Calculated properties

1. Sc3RuRh2Ga3 (#189): DFT (r2SCAN) Vzz(Sc) -1.19 ×10²¹ V/m², asymmetry parameter of the electric field gradient at Sc 0.53, size of the Sc NMR quadrupolar coupling CQ 6.34 MHz, position of the highest-frequency peak in the scandium NQR spectrum 1.32 MHz, Vzz(Ru) 7.18 ×10²¹ V/m², asymmetry parameter of the electric field gradient at Ru 0.00
2. BiCd3GaO6 (#160): DFT (r2SCAN) Vzz(Bi) 15.9 ×10²¹ V/m², asymmetry parameter of the electric field gradient at Bi 0.00, size of the Bi NMR quadrupolar coupling CQ 162 MHz, position of the highest-frequency peak in the bismuth NQR spectrum 27.0 MHz, Vzz(Ga) -15.2 ×10²¹ V/m², asymmetry parameter of the electric field gradient at Ga 0.00
3. NbAlB4 (#191): DFT (r2SCAN) Vzz(Nb) 3.86 ×10²¹ V/m², asymmetry parameter of the electric field gradient at Nb 0.00, size of the Nb NMR quadrupolar coupling CQ 29.8 MHz, position of the highest-frequency peak in the niobium NQR spectrum 4.97 MHz, Vzz(Al) 0.83 ×10²¹ V/m², asymmetry parameter of the electric field gradient at Al 0.00
4. Rh2MoGa (P4/mmm): DFT (r2SCAN) Vzz(Rh) 3.05 ×10²¹ V/m², asymmetry parameter of the electric field gradient at Rh 0.00, Vzz(Mo) 2.38 ×10²¹ V/m², asymmetry parameter of the electric field gradient at Mo 0.00, size of the Mo NMR quadrupolar coupling CQ 1.27 MHz, position of the highest-frequency peak in the molybdenum NQR spectrum 0.380 MHz
5. Sc2ZrSe (#63): DFT (r2SCAN) Vzz(Sc) 1.07 ×10²¹ V/m², asymmetry parameter of the electric field gradient at Sc 0.43, size of the Sc NMR quadrupolar coupling CQ 5.68 MHz, position of the highest-frequency peak in the scandium NQR spectrum 1.19 MHz, Vzz(Zr) 9.67 ×10²¹ V/m², asymmetry parameter of the electric field gradient at Zr 0.59
6. LiPTeO5 (P-1): DFT (r2SCAN) Vzz(Te) -54.9 ×10²¹ V/m², asymmetry parameter of the electric field gradient at Te 0.22
7. InTa(PO4)2(SO4) (#9): DFT (r2SCAN) Vzz(In) 12.1 ×10²¹ V/m², asymmetry parameter of the electric field gradient at In 0.15, size of the In NMR quadrupolar coupling CQ 226 MHz, position of the highest-frequency peak in the indium NQR spectrum 37.6 MHz, Vzz(Ta) -18.7 ×10²¹ V/m², asymmetry parameter of the electric field gradient at Ta 0.52
8. KTl2SbBr6 (#146): r²SCAN+rVV10 Vzz(K) 1.21 ×10²¹ V/m², asymmetry parameter of the electric field gradient at K 0.00, size of the K NMR quadrupolar coupling CQ 1.76 MHz, position of the highest-frequency peak in the potassium NQR spectrum 0.880 MHz, Vzz(Sb) -0.17 ×10²¹ V/m², asymmetry parameter of the electric field gradient at Sb 0.00
9. K2BaSrCl6 (P21/c): r²SCAN+rVV10 Vzz(K) -1.30 ×10²¹ V/m², asymmetry parameter of the electric field gradient at K 0.88, size of the K NMR quadrupolar coupling CQ 1.89 MHz, position of the highest-frequency peak in the potassium NQR spectrum 1.06 MHz, Vzz(Ba) 2.23 ×10²¹ V/m², asymmetry parameter of the electric field gradient at Ba 0.74
10. Ca4SiI4 (#12): r²SCAN+rVV10 Vzz(Si) 0.67 ×10²¹ V/m², asymmetry parameter of the electric field gradient at Si 0.62
11. C20H36N6NiS2 (#2): r²SCAN+rVV10 Vzz(Ni) -14.1 ×10²¹ V/m², asymmetry parameter of the electric field gradient at Ni 0.09, size of the Ni NMR quadrupolar coupling CQ 55.1 MHz, position of the highest-frequency peak in the nickel NQR spectrum 27.6 MHz, Vzz(S) 20.9 ×10²¹ V/m², asymmetry parameter of the electric field gradient at S 0.02
12. BaTi3Nb4O17 (Cmcm): DFT (r2SCAN) Vzz(Ba) -21.0 ×10²¹ V/m², asymmetry parameter of the electric field gradient at Ba 0.79, size of the Ba NMR quadrupolar coupling CQ 120 MHz, position of the highest-frequency peak in the barium NQR spectrum 65.8 MHz
13. C18H48GeSi3Sn (R3): r²SCAN+rVV10 Vzz(Si) 1.70 ×10²¹ V/m², asymmetry parameter of the electric field gradient at Si 0.08
14. CaY2Al (P4/mmm): DFT (r2SCAN) Vzz(Ca) -1.53 ×10²¹ V/m², asymmetry parameter of the electric field gradient at Ca 0.00, size of the Ca NMR quadrupolar coupling CQ 1.50 MHz, position of the highest-frequency peak in the calcium NQR spectrum 0.322 MHz, Vzz(Y) -2.35 ×10²¹ V/m², asymmetry parameter of the electric field gradient at Y 0.00
15. AgMgSn2Se4 (#10): DFT (r2SCAN) Vzz(Ag) 0.83 ×10²¹ V/m², asymmetry parameter of the electric field gradient at Ag 0.61, Vzz(Mg) 0.18 ×10²¹ V/m², asymmetry parameter of the electric field gradient at Mg 0.34, size of the Mg NMR quadrupolar coupling CQ 0.853 MHz, position of the highest-frequency peak in the magnesium NQR spectrum 0.250 MHz
16. Mg8RhPd2 (#71): DFT (r2SCAN) Vzz(Rh) -3.63 ×10²¹ V/m², asymmetry parameter of the electric field gradient at Rh 0.29, Vzz(Pd) -1.78 ×10²¹ V/m², asymmetry parameter of the electric field gradient at Pd 0.86, size of the Pd NMR quadrupolar coupling CQ 28.5 MHz, position of the highest-frequency peak in the palladium NQR spectrum 7.71 MHz
17. AgPb4O4Cl (#85): r²SCAN+rVV10 Vzz(Ag) -1.74 ×10²¹ V/m², asymmetry parameter of the electric field gradient at Ag 0.00, Vzz(Pb) -41.1 ×10²¹ V/m², asymmetry parameter of the electric field gradient at Pb 0.57, Vzz(O) -3.35 ×10²¹ V/m², asymmetry parameter of the electric field gradient at O 0.16
18. Hf6RuAs2 (P-62m): DFT (r2SCAN) Vzz(Ru) 18.2 ×10²¹ V/m², asymmetry parameter of the electric field gradient at Ru 0.00, size of the Ru NMR quadrupolar coupling CQ 202 MHz, position of the highest-frequency peak in the ruthenium NQR spectrum 60.7 MHz, Vzz(As) -3.03 ×10²¹ V/m², asymmetry parameter of the electric field gradient at As 0.00
19. Li2CuRhF8 (#65): r²SCAN+U Vzz(Li) 0.058 ×10²¹ V/m², asymmetry parameter of the electric field gradient at Li 0.40, size of the Li NMR quadrupolar coupling CQ 0.056 MHz, position of the highest-frequency peak in the lithium NQR spectrum 0.029 MHz, Vzz(Cu) 20.9 ×10²¹ V/m², asymmetry parameter of the electric field gradient at Cu 0.24
20. Ag5Sn (C2): DFT (r2SCAN) Vzz(Sn) -1.51 ×10²¹ V/m², asymmetry parameter of the electric field gradient at Sn 0.19
21. SrPd3P (P4/nmm): DFT (r2SCAN) Vzz(Sr) -0.69 ×10²¹ V/m², asymmetry parameter of the electric field gradient at Sr 0.00, size of the Sr NMR quadrupolar coupling CQ 5.06 MHz, position of the highest-frequency peak in the strontium NQR spectrum 0.843 MHz, Vzz(P) -0.25 ×10²¹ V/m², asymmetry parameter of the electric field gradient at P 0.00
22. Li2(OH)Cl (#62): DFT (r2SCAN) Vzz(Li) 0.181 ×10²¹ V/m², asymmetry parameter of the electric field gradient at Li 0.92, size of the Li NMR quadrupolar coupling CQ 0.175 MHz, position of the highest-frequency peak in the lithium NQR spectrum 0.099 MHz, Vzz(O) 12.4 ×10²¹ V/m², asymmetry parameter of the electric field gradient at O 0.06
23. Dy4Rh7Ge6 (#229): DFT (r2SCAN) Vzz(Ge) 3.78 ×10²¹ V/m², asymmetry parameter of the electric field gradient at Ge 0.00, size of the Ge NMR quadrupolar coupling CQ 17.9 MHz, position of the highest-frequency peak in the germanium NQR spectrum 2.98 MHz
24. LaGaTeO6 (#163): DFT (r2SCAN) Vzz(La) -11.1 ×10²¹ V/m², asymmetry parameter of the electric field gradient at La 0.00, size of the La NMR quadrupolar coupling CQ 55.5 MHz, position of the highest-frequency peak in the lanthanum NQR spectrum 11.9 MHz, Vzz(Ga) 1.52 ×10²¹ V/m², asymmetry parameter of the electric field gradient at Ga 0.00
25. CaAgBi2 (#123): r²SCAN+rVV10 Vzz(Bi) 68.2 ×10²¹ V/m², asymmetry parameter of the electric field gradient at Bi 0.53, size of the Bi NMR quadrupolar coupling CQ 696 MHz, position of the highest-frequency peak in the bismuth NQR spectrum 113 MHz
26. KH3Se2O8 (P21/c): DFT (r2SCAN) Vzz(K) -1.58 ×10²¹ V/m², asymmetry parameter of the electric field gradient at K 0.06, size of the K NMR quadrupolar coupling CQ 2.30 MHz, position of the highest-frequency peak in the potassium NQR spectrum 1.15 MHz
27. C10H13N2O7Re (#2): r²SCAN+rVV10 Vzz(Re) 9.76 ×10²¹ V/m², asymmetry parameter of the electric field gradient at Re 0.50, size of the Re NMR quadrupolar coupling CQ 458 MHz, position of the highest-frequency peak in the rhenium NQR spectrum 131 MHz
28. BaLaIrO6 (P312): DFT (r2SCAN) Vzz(Ba) -4.99 ×10²¹ V/m², asymmetry parameter of the electric field gradient at Ba 0.00, size of the Ba NMR quadrupolar coupling CQ 28.5 MHz, position of the highest-frequency peak in the barium NQR spectrum 14.2 MHz, Vzz(La) 12.9 ×10²¹ V/m², asymmetry parameter of the electric field gradient at La 0.00
29. Sr2Ga (#63): DFT (r2SCAN) Vzz(Ga) 3.62 ×10²¹ V/m², asymmetry parameter of the electric field gradient at Ga 0.34, size of the Ga NMR quadrupolar coupling CQ 14.9 MHz, position of the highest-frequency peak in the gallium NQR spectrum 7.62 MHz
30. NiAs-type PtSb (#194): DFT (r2SCAN) Vzz(Sb) 1.41 ×10²¹ V/m², asymmetry parameter of the electric field gradient at Sb 0.00, size of the Sb NMR quadrupolar coupling CQ 18.5 MHz, position of the highest-frequency peak in the antimony NQR spectrum 5.55 MHz
31. ScMgTi2N (#123): DFT (r2SCAN) Vzz(N) 0.63 ×10²¹ V/m², asymmetry parameter of the electric field gradient at N 0.04, size of the N NMR quadrupolar coupling CQ 0.310 MHz, position of the highest-frequency peak in the nitrogen NQR spectrum 0.236 MHz
32. RbLiBa2I6 (#146): r²SCAN+rVV10 Vzz(Rb) 1.32 ×10²¹ V/m², asymmetry parameter of the electric field gradient at Rb 0.00, size of the Rb NMR quadrupolar coupling CQ 4.28 MHz, position of the highest-frequency peak in the rubidium NQR spectrum 2.14 MHz, Vzz(Li) 0.00 ×10²¹ V/m²